Calculated properties

| Compound | Symmetry | Case | Functional | Remark | Surface energy σ [J m-2] |
|---|---|---|---|---|---|
| Cu3AsO4 | I-42m | (111) surface | r²SCAN | perhaps lowered by a distortion | 0.07 |